amorphous InGaZnO4 (cooled at 3 K/ps), Ga atom (with a share of the trapped electrons; neighbours O at 1.94, 1.94 and 1.96 Å; nearest metal Zn at 2.44 Å; 1.39 Å from the defect) at an O vacancy (charge 0; the missing O was bonded to 1 Ga and 2 Zn; nearest metals Ga at 1.4 Å, Zn at 1.8 Å, Zn at 1.9 Å, Ga at 2.9 Å and Ga at 3.0 Å) by LAK ΔSCF on r²SCAN geometries (remark: not checked against measurements; a learned potential made the glass) → Ga 2p core-level binding energy shift relative to the Ga average in the defect-free film -0.61 eV